Computed values

marcasite-type RuSb2
functional: AMSET without the carriers' screening of phonons (r²SCAN's bands fitted to HSE06's, with spin-orbit coupling)
ratio of POP to total scattering rate for electrons in the pristine crystal at T = 900 K: 92 %
AMSET peak σS² along the most favourable axis divided by σS² along the least favourable axis at equal n-type doping and 900 K: 2.9
peak n-type thermoelectric power factor S²σ at 900 K along the most favorable axis, from AMSET: 42.5 μW/(cm K²)
n-type electrical conductivity from AMSET at a carrier density of 10¹⁹ cm⁻³ and T = 900 K: 65 S/cm
μ_e (n = 10¹⁹ cm⁻³, 900 K, AMSET): 26 cm²/(V s)

Mg4GeO6 (space group R-3m), temperature: 300, bands: hse06, carriers: electrons, doping: 19
functional: AMSET (r²SCAN's bands fitted to HSE06's, without spin-orbit coupling)
n-type Seebeck coefficient S (10¹⁹ cm⁻³, 300 K, AMSET): -147 μV K⁻¹
AMSET power factor at 300 K and optimal electron doping: 2.8 μW/(cm K²)
peak n-type thermoelectric power factor S²σ at 300 K along the most favorable axis, from AMSET: 3.1 μW/(cm K²)
AMSET peak σS² along the most favourable axis divided by σS² along the least favourable axis at equal n-type doping and 300 K: 1.2
maximum figure of merit zT under electron doping at 300 K using an assumed lattice thermal conductivity: 0.07

NaNbO2 (space group P63/mmc), temperature: 300
functional: r2SCAN meta-GGA
lattice thermal conductivity along the most conductive direction at 300 K (BTE, r2SCAN): 42.02 W m⁻¹ K⁻¹
average LTC at 300 K excluding isotope scattering, from r2SCAN Boltzmann transport calculations: 30.95 W m⁻¹ K⁻¹
proportion of heat-carrying phonon scattering due to four-phonon interactions in an r2SCAN BTE calculation at 300 K: 6.0 %
Λ_50 at 300 K (phonon BTE, r2SCAN): 41.9 nm
κ_ph,a (300 K, r2SCAN BTE): 42.02 W m⁻¹ K⁻¹
lattice thermal conductivity along the b axis at 300 K (BTE, r2SCAN): 42.02 W m⁻¹ K⁻¹

monoclinic V-W-Mo compound V3W6Mo2(310) (space group C2/m, no. 12)
functional: r2SCAN meta-GGA
γ_surf: 3.54 J m-2

YNiBi (space group P63mc)
functional: r2SCAN meta-GGA
shear modulus G: 53 GPa
E: 132 GPa

LiSm3SiS7 (space group P63)
functional: HSE06 hybrid DFT
cell volume per atom: 20.7 Å³ per atom

Cs3TaSb8 (space group C2), (110) surface
functional: r²SCAN+rVV10
remark: may be polar
γ_surf: 0.23 J m-2

GdB2 (space group P6/mmm)
functional: r²SCAN, Reuss's bound at 300 K
B_R (300 K, r2SCAN): 146.4 GPa

trigonal strontium cadmium oxide (SrCdO2) (space group P3m1, no. 156)
functional: r2SCAN meta-GGA
calculated density: 5.69 g/cm^3
decomposition energy ΔE_d (compound minus competing phases): 83 meV/atom
cohesive energy: 4.18 eV per atom

NaHoF4 (space group C2/c)
functional: r²SCAN0
remark: 4f levels left out
calculated E_g: 10.78 eV

tetragonal K-Sr-Sn-Bi compound K4Sr28Sn11Bi28 (space group P-4, no. 81)
functional: r²SCAN+rVV10
enthalpy of formation: -0.78 eV per atom

rhombohedral Ca-Mg-Zn compound Ca2Mg2Zn15(01-12) (space group R-3m, no. 166)
functional: r2SCAN meta-GGA
γ_surf: 0.97 J m-2

BaCuO2 (space group Cmcm)
functional: Boltzmann equation in r²SCAN+U
relative contribution of phonon coherences to the lattice thermal conductivity at 300 K (BTE, r2SCAN+U): 3.37 %
mean relative phonon linewidth at 300 K (BTE, r2SCAN+U): 2.46 %

hexagonal zirconium fluoride (ZrF2) (space group P6_3/mmc, no. 194)
functional: HSE06+D3
calculated minimum vertical gap between the valence and conduction bands: 3.01 eV
calculated density: 5.37 g/cm^3
decomposition energy ΔE_d (compound minus competing phases): 286 meV/atom

FeF4 (space group Fdd2), gap: HSE06, wavelength: 193, thickness: 500
functional: an independent-particle absorption spectrum (r²SCAN+U, shifted to HSE06's gap)
calculated energy of the absorption threshold above the fundamental gap: 0.14 eV
refractive index n (λ = 193 nm): 1.60
optical birefringence at 193 nm: 0.283

fcc ScH3(111)
functional: r2SCAN meta-GGA
γ_surf: 0.47 J m-2